First-principles data

TiGe, slab cut parallel to the (001) plane, ~9 Å thick by WC -> electronic DOS in a window of about ±0.2 eV centered on the Fermi energy 0.489 states/eV per atom
TaIr (Pmma), Pb dopant on an Ir site (site 2 of 2), 1 of 12 replaced by PET-OMat-S (machine-learned potential) -> substitution energy 3.21 eV
SrPdSn₃ (I4mm), Ba dopant on a Sr site, 1 of 5 replaced by DFT (PBEsol) -> substitution energy -0.40 eV
MgSe (P4₂/mnm), Bi dopant on a Se site, 1 of 16 replaced by MS2 (remark: doubtful: it includes the strain energy of another functional's geometry) -> substitution energy 3.98 eV
Sc₃UCo₆Ge₂ (P3m1) by r2SCAN meta-GGA -> electronic DOS in a window of about ±0.4 eV centered on the Fermi energy 0.977 states/eV per atom
SrZnGa₂ (Cmcm), (001)-oriented surface, 10.1 Å thick layer by HSE06 hybrid DFT -> electronic DOS in a window of about ±0.2 eV centered on the Fermi energy 0.541 states/eV per atom
TiV₂Ir (Ama2) by MS0 (remark: doubtful: it includes the strain energy of another functional's geometry) -> formation enthalpy -0.58 eV/atom
Mn₂Fe₂Co₃ (Imm2) by r2SCAN meta-GGA (remark: doubtful: it includes the strain energy of another functional's geometry) -> formation enthalpy 0.29 eV/atom
YScO₃ (R3̄) by MACE-MPA-0+D3(BJ) (machine-learned potential) -> formation enthalpy -3.74 eV/atom
Ti₆Ga₂O (Fm3̄m) by MACE-MPA-0 (machine-learned potential) (remark: without LO-TO splitting) -> highest-frequency Γ mode without LO–TO splitting 439 1/cm
Ba₂P (Cmce), Cs dopant on a Ba site, 1 of 16 replaced by HSE06 hybrid DFT -> electronic DOS in a window of about ±0.4 eV centered on the Fermi energy 0.424 states/eV per atom
K2SCl6 (Fm-3m), neutral Cl-on-S antisite, 36-atom cell, from the pure elements by SevenNet-0 (machine-learned potential) -> E_f 2.24 eV